Calculated properties

PET-OMat-S+D3(BJ) (machine-learned potential) run on 1T-HfSe2 (P-3m1), -0.75% biaxial strain in the (0001) plane finished: strain energy per atom = 1.241 meV per atom, direction-averaged in-plane stress σ_ip (positive for tension) = -1.094 GPa
GGA-PBEsol run on scheelite LuNbO4 (#88) finished: lowest Γ-point phonon frequency excluding acoustic modes (imaginary reported as negative) = 98.80 cm-1, average ε_∞ = 5.042, polarization-averaged long-wavelength refractive index = 2.245, extraordinary minus ordinary refractive index = -0.078
PET-OMat-S (machine-learned potential) run on Au2In7Sn (P1) finished: S-wave velocity of the polycrystalline material = 1.018 km/s, Debye temperature from elastic constants = 116.0 K
PET-OMat-S (machine-learned potential) run on Ta2Mn (I4/mmm) (remark: without LO-TO splitting) finished: highest optical phonon frequency at Γ = 250 cm-1
PET-OMAD-S+D3(BJ) (machine-learned potential) run on CsMg2Cd2As3 (#47) finished: volume per atom = 24.7 Å³ per atom
r²SCAN run on Nb4Mn (#87) finished: lowest Γ-point phonon frequency excluding acoustic modes (imaginary reported as negative) = 152.7 cm-1
HSE run on AgHgAsO4 (#82) finished: calculated smallest direct gap = 2.238 eV
r²SCAN run on NaCl-type GaN finished: bulk modulus K = 240 GPa; vs experiment: bulk modulus 208 GPa (rock salt, high-pressure phase, bulk sample, high-pressure X-ray diffraction)